First-principles data

L12 ScIr3 (Pm-3m) by RPBE + Boltzmann transport (remark: the same calculation in r2SCAN missed its lab check; the mean free path is too short for Boltzmann transport to be reliable) => electron mean free path at 295 K, as ρλ over the phonon-limited resistivity 2.74 nm, current-weighted electron mean free path at 295 K 3.45 nm
gas-phase reaction NbF5 + H2O → NbF4(OH) + HF by transition-state theory on CCSD(T)//PBE0-D3(BJ) (remark: not checked against measurements; the saddle lies below the separated products; the barrier from the reactants' complex may be much higher) => log10 of the rate per molecule in s⁻¹ under 100 Pa of the co-reactant (200 °C) 1.8, log10 of the rate per molecule in s⁻¹ under 100 Pa of the co-reactant (300 °C) 2.0, log10 of the rate per molecule in s⁻¹ under 100 Pa of the co-reactant (400 °C) 2.1
the gas-phase dissociation GeCl2(NCMe) → GeCl(NCMe) + Cl, NCMe: acetonitrile by CCSD(T)//ωB97X-D3(BJ) (remark: not checked against measurements) => bond dissociation energy at 0 K 4.01 eV
F-43m 3C-SiC with In impurities filling 3.12% of the C sites (N_In = 1.5×10²¹ cm⁻³), neutral dopants arranged periodically, fixed undoped r2SCAN cell, without spin-orbit interaction by DFT-r2SCAN (remark: not checked against measurements) => theoretical mean energy of the majority-spin In p level in the gap (above the valence band edge) 1.50 eV, theoretical bottom of the majority-spin In p level in the gap (above the valence band edge) 1.13 eV, theoretical top of the majority-spin In p level in the gap (above the valence band edge) 1.79 eV, filling of the majority-spin In p level in the gap 100 %, share on In of the majority-spin In p level in the gap 31 %
(100)-(2×1) Si0.5Ge0.5 with a single H on each dimer atom, having adsorbed 1.6 HF per nm², removal of one surface atom as SiF2(g), 1.23 nm² supercell by HSE06//r2SCAN+rVV10 (remark: not checked against measurements; a rebuilt layer, which a real surface needn't reach; an upper bound; one random arrangement of the alloy) => removal energy (at the easiest site found, with any ligands taken from the surface) 2.96 eV
bare GaN(10-10), surface Ga atom (bonded to 3 N, and to N of the adsorbate; 0.1 Å below the adsorbate-free surface's top heavy atom) beside reacted SiMe3(NMe2) (split into C4H12NSi (on Ga and N) and CH3 (on Ga)), coverage 1.01 per nm² by r2SCAN+rVV10 (remark: other products may be lower) => shortest bond length Ga-N 1.84 Å, longest bond length Ga-N 1.93 Å, bond length Ga-N (to the adsorbate) 2.07 Å
In-Ga-Zn oxide (amorphous, 3:1:2 metal atomic ratio), O atom (neighbours Zn at 1.93 Å (which has 5 O), In at 2.10 Å (6 O), In at 2.16 Å (5 O), In at 2.21 Å (5 O)), quenched, defect-free, sample ID 3 by DFT-r2SCAN (remark: not checked against measurements; a learned potential made the glass) => initial-state O 1s binding-energy shift (relative to its element's mean in the defect-free film) -0.30 eV
Ga-site-doped GaAs (F-43m) with 3.4×10²⁰ Ge atoms per cm³ (1.56% of that sublattice), neutral dopants arranged periodically, fixed undoped r2SCAN cell, without spin-orbit interaction by LAK on r2SCAN geometries (remark: not checked against measurements; the conduction band edge is ill-defined) => shift on doping of the lowest level into which the conduction band edge splits -0.206 eV, spectral weight of the lowest level into which the conduction band edge splits 48 %, shift on doping of the second-lowest level into which the conduction band edge splits 0.081 eV, spectral weight of the second-lowest level into which the conduction band edge splits 49 %
ZrO2 (polar orthorhombic, Pca2_1) co-doped with La on 3.12% and Ga on 3.12% of cation sites, with charge-compensating vacancies on 1.56% of the O sublattice, fully relaxed, single Zr30LaGaO63 SQS by r2SCAN+rVV10 => mean static permittivity (at fixed strain) 25.3, static permittivity along the long axis a (at fixed strain) 22.3, static permittivity along b (at fixed strain) 26.0, static permittivity along the polar axis c (at fixed strain) 27.7
isolated system of one neutral krypton atom and one neutral tantalum atom, lowest-energy electronic solution found, interaction potential in units of the bare nucleus–nucleus Coulomb energy by scalar-relativistic r2SCAN (remark: not checked against measurements) => screening function (0.8 Å apart) 0.0115, screening function (0.9 Å apart) 0.00810, screening function (1 Å apart) 0.00577
CH3CH2CH2CH2(ads) → CH3CH2CH2CH(ads) + H(ads) on IrAl(110) with mixed Al/Ir termination by harmonic transition-state theory on rev-vdW-DF2 (remark: this method missed its lab check on barriers) => log10 of the forward rate constant in s⁻¹ (200 °C) 8.1, log10 of the forward rate constant in s⁻¹ (300 °C) 9.1, log10 of the forward rate constant in s⁻¹ (400 °C) 9.7, log10 of the backward rate constant in s⁻¹ (300 °C, per site at unit coverages) 7.7
CH2CH* → CH2C* + H* on the Sc/Si-terminated ScSi(010) surface (lattice constants c < a < b) by rev-vdW-DF2 (remark: this method missed its lab check) => activation barrier from the adsorbed reactant 0.88 eV
MgO, C substitutional on Mg, charge state -2, 2 unpaired electrons, off-site C resembling a vacancy-interstitial pair by DFT-r2SCAN => displacement of C from the lattice site 1.50 Å
CH3C(CH)NC(CH3)N* → CH3C(CH)N* + CH3CN* on Al/Ni-terminated NiAl(110) by harmonic transition-state theory on rev-vdW-DF2 (remark: this method missed its lab check on barriers) => log10 of the forward rate constant in s⁻¹ (200 °C) -0.4, log10 of the forward rate constant in s⁻¹ (300 °C) 2.0, log10 of the forward rate constant in s⁻¹ (400 °C) 3.7, log10 of the backward rate constant in s⁻¹ (300 °C, per site at unit coverages) 3.5
dissociative electron capture by gaseous CrOCl2 to give CrCl2 + O⁻ by CCSD(T)//ωB97X-D3(BJ) (remark: not checked against measurements; some of this molecule's thresholds have a large triples correction) => thermochemical threshold energy at 0 K 3.62 eV
4H-SiC (P63mc), Cu substitutional on Si, 4H, Si(h) site, neutral charge state, 3 unpaired electrons, directionally averaged by r2SCAN + T-matrix and Boltzmann transport (remark: this method missed its lab check; leaves out scattering by the defect's spin or reorientation; rough, as it's largely extrapolated to long waves) => lattice thermal conductivity at 300 K (1e21 defects/cm³) 85.3 W/(m K)